Simulation summary

CdKRbCsF₅ in No. 44 was studied in DFT (LDA) (remark: doubtful: it includes the strain energy of another functional's geometry), where its E_mix (ref. CsK₂CdF₅ and CsRb₂CdF₅, both Immm) equals 2.844 meV atom⁻¹.